DFT results

crystal, symmetry, system, method, remark, result
tetragonal TiTa2, I4/mmm, "Sn at the Ta position (Sn_{Ta}), substituted fraction x = 1/18", DFT (PBEsol), -, substitutional energy -1.16 eV
trigonal ordered GaP0.5Sb0.5, P3m1, "(11-20)-oriented surface, slab thickness = 10.2 Å", r²SCAN+rVV10, -, E_vac − E_VBM 4.98 eV
tetragonal Pd2CuAl, I4/mmm, "(100)-oriented surface, slab thickness = 6.0 Å", r²SCAN+D3(BJ)-ATM, doubtful, electronic density of states near the Fermi level (within about 0.2 eV) 0.262 states/eV per atom
orthorhombic Mo4C3Si, Pmm2, "B at the C position (B_{C}) (site 2 of 3), 8.33% B-doped", r2SCAN meta-GGA, -, lattice parameter along the a axis 2.973 Å; cell length b 6.005 Å; c 5.190 Å; average distance from the dopant site to its 6 nearest neighbors 2.344 Å; relative change in volume per atom 0.441 %